DFT results

| Crystal | Space group | System | Functional | Remark | Result |
|---|---|---|---|---|---|
| Au3ZnSn3(11-20) surface | R-3 | t_film = 7.9 Å | HSE06 | doubtful | density of states within about 0.2 eV of the Fermi level 0.309 states/eV per atom |
| AgCu5 | Cmmm | (010) surface, 10.9 Å film | LDA | - | density of states within about 0.2 eV of the Fermi level 0.257 states/eV per atom |
| LaYRuCu(110) surface | F-43m | t_film = 9.8 Å | GGA-PBEsol | doubtful | density of states within about 0.2 eV of the Fermi level 0.678 states/eV per atom |
| LaNiAs2 | P4/nmm | (100) surface, 9.9 Å film | r²SCAN | - | density of states within about 0.2 eV of the Fermi level 0.745 states/eV per atom |
| Ag2TcBr6 | R-3 | free-standing 2D crystal, layer count 1 | rVV10 | - | density of states within about 0.2 eV of the Fermi level 1.297 states/eV per atom |
| FeNi4Al | C2/m | - | LDA | - | density of states within about 0.2 eV of the Fermi level 0.819 states/eV per atom; spin polarisation near the Fermi level -36.14 %; largest spin moment on one atom 2.729 μB |
| Mg2AuAg | - | (110)-oriented film, approximately 9 Å thick, with Pd on the outermost Ag sites | GGA-PBEsol | doubtful | density of states within about 0.2 eV of the Fermi level 0.393 states/eV per atom |
| CrAl3 | P6_3/mmc | - | PBEsol+SOC | - | density of states within about 0.2 eV of the Fermi level 0.491 states/eV per atom; largest spin moment on one atom 2.245 μB; largest orbital moment on one atom, in size 0.011 μB |
| Pt3CuAl6(11-20) surface | P3m1 | t_film = 8.4 Å | HSE03 | doubtful | density of states within about 0.2 eV of the Fermi level 0.316 states/eV per atom |
| PdNb2S2Se4 | C2/m | free-standing 2D crystal, layer count 1 | r²SCAN | - | density of states within about 0.2 eV of the Fermi level 0.158 states/eV per atom |
| Mg4MnPd5(110) surface | P4/mmm | t_film = 6.4 Å | r2SCAN+rVV10 | not the ground state; doubtful | density of states within about 0.2 eV of the Fermi level 0.466 states/eV per atom |
| SrMnZrN3(001) surface | P2_1/m | t_film = 14.6 Å | vdW-DF2 | - | density of states within about 0.2 eV of the Fermi level 0.368 states/eV per atom; spin polarisation near the Fermi level -0.08 %; largest spin moment on one atom 1.310 μB |
| PdAgSn2 | - | (11-20)-oriented film, with a thickness of about 10 Å | HSE06 | - | density of states within about 0.2 eV of the Fermi level 0.346 states/eV per atom |
| TiMnRuAl | F-43m | (110) surface, 4.2 Å film | GGA-PBEsol | doubtful | density of states within about 0.2 eV of the Fermi level 0.735 states/eV per atom; spin polarisation near the Fermi level -35.37 %; largest spin moment on one atom 2.890 μB |
| CoPt(001) surface | I4_1/amd | t_film = 9.4 Å | GGA-PBEsol | - | density of states within about 0.2 eV of the Fermi level 1.316 states/eV per atom; spin polarisation near the Fermi level -73.05 %; largest spin moment on one atom 2.042 μB |
| ScZrRh2(110) surface | Fm-3m | t_film = 11.4 Å | HSE06 | - | density of states within about 0.2 eV of the Fermi level 0.384 states/eV per atom |
| Y2Rh2Zn(010) surface | Immm | t_film = 11.6 Å | r2SCAN+D3(BJ) | - | density of states within about 0.2 eV of the Fermi level 0.515 states/eV per atom |
| Ti2Pt2In | P4/mbm | - | GGA-PBEsol | - | density of states within about 0.2 eV of the Fermi level 0.748 states/eV per atom |
| BaSr4Ca8(110) surface | C2/m | t_film = 5.2 Å | r2SCAN+SOC | - | density of states within about 0.2 eV of the Fermi level 1.341 states/eV per atom |
| Pd5AgZn4(101) surface | P4/mmm | t_film = 11.4 Å | GGA-PBEsol | - | density of states within about 0.2 eV of the Fermi level 0.300 states/eV per atom |
| Mg8Ag6Sn(0001) surface | R-3 | t_film = 11.2 Å | optPBE-vdW | doubtful | density of states within about 0.2 eV of the Fermi level 0.348 states/eV per atom |
| ZrVSb | - | (100)-oriented film, approximately 8 Å thick, indexed in the ordered unit cell, with P on the outermost Sb sites | r²SCAN | doubtful: the cells may be in different spin or electronic states, so their differences needn't come from the stated change | density of states within about 0.2 eV of the Fermi level 0.684 states/eV per atom |
| Ti2SbTe2 | R-3m | free-standing 2D crystal, layer count 1 | r2SCAN+D3(BJ) | - | density of states within about 0.2 eV of the Fermi level 0.590 states/eV per atom |
| Ru3CuAl8 | Immm | (010) surface, 12.5 Å film | HISS | - | density of states within about 0.2 eV of the Fermi level 0.137 states/eV per atom |